Calculated properties

ZrO₂ with the monoclinic P21/c structure and dual cation substitution by La (12.5%) and W (6.25%), zero stress, one Zr₂₆La₄W₂O₆₄ special quasirandom structure (SQS) | r2SCAN+rVV10 (remark: the monoclinic phase is strongly distorted) | monoclinic angle 96.6 degrees | volume per cation site 36.66 Å³
amorphous In-Zn oxide (In:Zn = 2:1), O atom (bonded to 3 In and 1 Zn; 3.50 Å from the defect) at interstitial H (charge +1; as a hydroxyl; nearest metals In at 2.6 Å, In at 2.7 Å, In at 2.8 Å, In at 2.9 Å and In at 3.0 Å) | DFT (r2SCAN) (remark: such values missed their lab check; a learned potential made the glass) | quadrupole coupling C_Q of ¹⁷O 1.43 MHz | field-gradient asymmetry η 0.86
(111)-oriented silicon with hydrogen surface termination outside the reaction site, band of the antisymmetric B-H stretch of BH3 bonded to Si (one mode per cell) at the reacting site after the step B2H6(g) → BH3* + BH3(g) (at two neighbouring top atoms (bare Si and bare Si)), simulation cell of 1.2 nm² | r2SCAN+rVV10 (remark: the product may have lower forms) | harmonic wavenumber 2501 cm-1 | anharmonic wavenumber (Morse estimate) 2397 cm-1 | harmonic wavenumber with D in place of H 1863 cm-1
V₂AlC (P6₃/mmc, #194), La diffusion via vacancies, substituting for Al, as a complex with a vacant Al site | RPBE on r2SCAN geometries (remark: not checked against measurements; activation energies built on it missed their lab check) | migration barrier (within the (001) plane) 1.23 eV | top of the highest hop in which the guest moves (above the lowest guest-vacancy pair) 1.23 eV
siloxane-terminated α-quartz SiO₂(0001), band of the rock of CH3 bonded to Si (the highest in wavenumber of 3 such; 3 modes per cell) at the reacting site after the step SiMe3(NMe2) → SiMe3* + NMe2*, simulation cell of 1.4 nm² | r2SCAN+rVV10 (remark: not checked against measurements; the product may have lower forms) | infrared intensity (per cell, field normal to the surface) 72 km/mol
galena (PbS) (Fm-3m), Mo on Pb's site | G₀W₀@r2SCAN + r2SCAN+rVV10 relaxation energies (remark: spin-orbit coupling matters here, and is left out; less sure for a partly filled d or f shell; a charge may not be stable; not converged with the cell's size; not checked against measurements) | transition level above valence band (+4/+3) 0.33 eV
Au (Fm3̄m, #225), Nᵢ diffusion, NH₃/H₂ atmosphere at 1 bar per gas, treated as a dilute solid solution with no compound precipitation | PBEsol + harmonic transition-state theory on rescaled r2SCAN geometries and vibrations (remark: the same calculation in r2SCAN missed its lab check on diffusivities) | log10 of the permeability in atoms/(m s) (100 °C) -46.8 | log10 of the permeability in atoms/(m s) (400 °C) -15.2 | log10 of the permeability in atoms/(m s) (800 °C) -0.3
bilayer of H-WSeTe (Se-W-Te from the bottom) on H-WSeTe (Te-W-Se from the bottom) in AbA CbC stacking, site letters run upward through the stack, cations lowercase and anions uppercase | DFT (LDA) (remark: not checked against measurements) | valence band maximum relative to the vacuum above -4.290 eV | conduction band minimum relative to the vacuum above -3.555 eV
half-monolayer (2×1) phase of O in triply coordinated sites on Mo(110), Mo atom (in ClMoO2; bonded to 2 O and Cl, and to O and Mo of the surface) of the adsorbed product of the step MoO2Cl2 → MoO2Cl* + Cl*, at a coverage of 0.89/nm² | PBEsol ΔSCF on r2SCAN+rVV10 geometries (remark: its lab check passed, but had no case like this; the product may have lower forms; less sure for a transition metal in a compound) | core-level Mo 3d5/2 binding energy (from the Fermi level, calibrated to one measured line) 229.38 eV | core-level Mo 3d5/2 binding-energy shift (relative to the substrate's own line) 1.48 eV
gaseous WCl5(py), name: pentachloro(pyridine)tungsten | binary-encounter-Bethe (BEB) theory on G0W0 levels//ωB97X-D3(BJ) (remark: not checked against measurements) | electron-impact ionization rate coefficient (Maxwellian electrons, kT = 2 eV) 9.5e-16 m³/s | electron-impact ionization rate coefficient (Maxwellian electrons, kT = 3 eV) 7.9e-15 m³/s | electron-impact ionization rate coefficient (Maxwellian electrons, kT = 5 eV) 5.1e-14 m³/s | electron-impact ionization rate coefficient (Maxwellian electrons, kT = 10 eV) 2.6e-13 m³/s
Al₀.₂₅Ga₀.₇₅N/Si₃N₄ heterostructure formed on the polar surfaces of Al₀.₂₅Ga₀.₇₅N, N atom (bonded to 1 N at 1.52 Å, 2 Si at 1.90 to 1.92 Å and 1 Ga at 2.13 Å; 0.0 Å from the defect's centre; 1.4 Å into the amorphous Si3N4 from the interface at the metal face (0001) of Al0.25Ga0.75N) at an N dangling bond (backed by two Si and one Ga) (charge +1; 1.4 Å into the amorphous Si3N4 from the interface at the metal face (0001) of Al0.25Ga0.75N) in a stack | r2SCAN ΔSCF on HSE06 geometries (remark: atoms' shifts narrowly missed their lab check; one small model of the interface; includes this model's interface dipole) | core-level N 1s binding-energy shift (relative to the mean line inside the Al0.25Ga0.75N without the defect) 2.67 eV
one N atom on free-standing monolayer h-BN with a single B vacancy whose 3 rim atoms are replaced by O, at the transition state for passing through | rev-vdW-DF2 on r2SCAN+rVV10 geometries (remark: the highest hop lies on one face, not in the crossing; the top is a crossing of two spin states, not a saddle; changing places with one of the sheet's atoms may be far easier) | net spin moment 1 μB | size of the largest atomic moment that opposes the main one (in its PAW sphere) 0.14 μB | size of the largest atomic moment (in its PAW sphere) 0.85 μB
GaN, complex of an As-for-N substitution and a Fe-for-Ga substitution, charge +1, spin 2, about C3v symmetry, nucleus: N with 1 Fe at 1.91 Å and 3 Ga at 1.95 to 1.98 Å, 1.91 Å from the atom with the most spin, mean of 3 alike | hybrid DFT (HSE06) (remark: may be spin-contaminated) | principal ¹⁴N hyperfine value (smallest in size) 2.69 MHz | principal ¹⁴N hyperfine value (middle in size) 3.28 MHz | principal ¹⁴N hyperfine value (largest in size) 5.33 MHz | core-polarization part of the isotropic ¹⁴N hyperfine coupling -1.46 MHz
SiMe4 adsorbed on amorphous HfO2 with 6.7 F per nm², coverage 0.84 × 10¹⁴ cm⁻², molecular state | rev-vdW-DF2//r2SCAN+rVV10 (remark: not checked against measurements; one small patch, and a learned potential made the glass; the surface is metastable, as it has a lower form) | adsorption energy (negative if bound) -0.53 eV
dissociation of adsorbed SiHCl₃ into adsorbed SiHCl₂ and adsorbed Cl on Ni-terminated δ-Ni₂Si(100), axes ordered b < a < c, at a CH₂CHCH₂ precoverage of 2.9 nm⁻², A = 1.05 nm² | RPBE//rev-vdW-DF2 (remark: the barrier may be too high, as the path starts above the reactants' lowest state; the layer rearranges into a higher form than its reference, and a lower one may exist) | reverse activation barrier from the separately adsorbed products 0.85 eV | energy of the transition state relative to the gas-phase reactant 1.25 eV | energy of the transition state less that on the clean surface, both relative to the gas 1.57 eV
reaction Ir(cod)(Cp)* + O* → Ir(cyclo[CCHCHCHCH])(cod)* + OH* on Ir(211), cod: 1,5-cyclooctadiene | rev-vdW-DF2 (remark: this method missed its lab check; an adsorbate's ring lies on the surface, and has nearly left its metal; the barrier may be far too high, as the path may not begin at the reactant's lowest pose) | activation barrier from the separately adsorbed reactants 1.58 eV